First-principles data

Ti8CdCu3 (C2/m), under uniaxial strain of +2.4% in the [001] direction, other dimensions fixed
functional: vdW-DF-cx
D(E) averaged from about 0.4 eV below to about 0.4 eV above E_F: 0.930 states/eV per atom

CuAg7 (I4/mmm)
functional: MS-PBEl
remark: doubtful
D(E) averaged from about 0.4 eV below to about 0.4 eV above E_F: 0.290 states/eV per atom

TiNb2AlC2 (P6_3/mmc), lattice fixed to that of TiMo2AlC2
functional: DFT (LDA)
D(E) averaged from about 0.4 eV below to about 0.4 eV above E_F: 0.257 states/eV per atom

Sr2YO3 (P-3m1), P3m1 configuration, 17% heteroatomic pairs
functional: DFT (r2SCAN)
D(E) averaged from about 0.4 eV below to about 0.4 eV above E_F: 0.188 states/eV per atom
energy per atom referenced to the P-3m1-ordered phase with 33% unlike pairs: 10.27 meV/atom

AgCu2GaTe4 (Pmm2)
functional: MS-PBEl
D(E) averaged from about 0.4 eV below to about 0.4 eV above E_F: 0.564 states/eV per atom

YMn2SnSi (I4mm), under uniaxial strain of +2% in the [110] direction, other dimensions fixed
functional: DFT (r2SCAN)
D(E) averaged from about 0.4 eV below to about 0.4 eV above E_F: 0.561 states/eV per atom
maximum local spin moment: 2.668 μ_B

V8CrW3 (C2/m)
functional: DFT (LDA)
D(E) averaged from about 0.4 eV below to about 0.4 eV above E_F: 1.166 states/eV per atom

Fe2Pd6Au (Fmmm), spins ferromagnetic
functional: r2SCAN-L
D(E) averaged from about 0.4 eV below to about 0.4 eV above E_F: 0.726 states/eV per atom
spin polarization near the Fermi level: -48.71 %
maximum local spin moment: 3.179 μ_B

AlGa5N5As (P3m1), pressurized to 3 GPa
functional: r2SCAN+rVV10
remark: doubtful: the k-mesh, or the interpolation on it, may be too coarse
D(E) averaged from about 0.4 eV below to about 0.4 eV above E_F: 0.084 states/eV per atom

VW3Se7Te (P3m1)
functional: r2SCAN+rVV10
D(E) averaged from about 0.4 eV below to about 0.4 eV above E_F: 0.090 states/eV per atom
spin polarization near the Fermi level: -33.99 %
maximum local spin moment: 1.040 μ_B

ZrPd6Ga (Amm2), biaxially strained by +1.5% in the (001) plane
functional: DFT-PBEsol
D(E) averaged from about 0.4 eV below to about 0.4 eV above E_F: 0.498 states/eV per atom
strain energy E_s: 6.343 meV/atom
mean in-plane stress σ_∥ (positive = tensile): 4.433 GPa

SrCaMn8As4 (P2/m)
functional: r2SCAN+rVV10
remark: doubtful: the cells may be in different spin or electronic states, so their differences needn't come from the stated change
D(E) averaged from about 0.4 eV below to about 0.4 eV above E_F: 0.577 states/eV per atom
spin polarization near the Fermi level: -23.80 %
maximum local spin moment: 3.774 μ_B

PtCo3Ga4 (R3), antiferromagnetic order between adjacent (0001) planes
functional: SOGGA
D(E) averaged from about 0.4 eV below to about 0.4 eV above E_F: 0.925 states/eV per atom
maximum local spin moment: 0.000 μ_B

Ga5AlN3As3 (P3m1), on the lattice of In5AlN3As3
functional: DFT-PBEsol
D(E) averaged from about 0.4 eV below to about 0.4 eV above E_F: 0.194 states/eV per atom

Hf4ZrSe8Te2 (P3m1), at 4 GPa
functional: hybrid DFT (HSE06)
D(E) averaged from about 0.4 eV below to about 0.4 eV above E_F: 0.123 states/eV per atom

GePb8C3 (P3m1)
functional: r2SCAN+rVV10
D(E) averaged from about 0.4 eV below to about 0.4 eV above E_F: 0.407 states/eV per atom

Pd2PSb2Cl (P2_1)
functional: DFT (LDA)
D(E) averaged from about 0.4 eV below to about 0.4 eV above E_F: 0.305 states/eV per atom

HfMo3Se2Te6 (P3m1)
functional: DFT (LDA)
D(E) averaged from about 0.4 eV below to about 0.4 eV above E_F: 0.265 states/eV per atom

InAl5NSb5 (P3m1)
functional: DFT-PBEsol
D(E) averaged from about 0.4 eV below to about 0.4 eV above E_F: 0.135 states/eV per atom

AgCuHgSnSe4 (Aem2)
functional: DFT-PBEsol
D(E) averaged from about 0.4 eV below to about 0.4 eV above E_F: 0.293 states/eV per atom
energy per atom referenced to the I-4 atomic arrangement: 48.02 meV/atom

Mo2WGa3O12 (C2/m)
functional: DFT (r2SCAN)
D(E) averaged from about 0.4 eV below to about 0.4 eV above E_F: 0.153 states/eV per atom

ordered NiS0.5Se0.5 (P4_2/mcm)
functional: DFT-PBEsol
D(E) averaged from about 0.4 eV below to about 0.4 eV above E_F: 0.728 states/eV per atom
energy per atom referenced to the P-4m2 atomic arrangement: -2.749 meV/atom

Pt5SSe8Te (P3m1), biaxially strained by +2.25% in the (0001) plane
functional: r2SCAN+D3(BJ)
D(E) averaged from about 0.4 eV below to about 0.4 eV above E_F: 0.262 states/eV per atom
strain energy E_s: 10.81 meV/atom
mean in-plane stress σ_∥ (positive = tensile): 3.577 GPa

TiCoSi (Pnma)
functional: WC
D(E) averaged from about 0.4 eV below to about 0.4 eV above E_F: 0.761 states/eV per atom